DFT results

DD-r2SCANH gives C<sub>4</sub>H<sub>6</sub>O<sub>2</sub>S<sub>2</sub> (P-1, triclinic) (under an applied pressure of 4.5 GPa) a theoretical E<sub>g</sub> of 4.85 eV.
SOGGA gives NaFeO3 (R-3) a hole effective mass (harmonic mean over directions) of 3.790 mₑ and a highest spin moment of any atom of 2.144 Bohr magnetons.